DFT results

Compound & Case & Theory & Remark & Bader charge on W in the ground state [e] & Bader charge of W with the core hole (hole charge included) [e] & Range of initial-state W 4f7/2 core-level shifts among like atoms (max − min) [eV] \\
\hline
bare W(110) & surface W atom (bonded to 10 W, and to 2 C and Ru of the adsorbate; 0.1 Å below the adsorbate-free surface's top heavy atom; one of 2 alike) beside intact adsorbed tricarbonyl(1,3-cyclohexadiene)ruthenium, coverage 0.88 per nm² & r2SCAN on r2SCAN+rVV10 geometries & partly dissociated, with a bond stretched by over 18% & 0.41 & -0.19 & 0.23 \\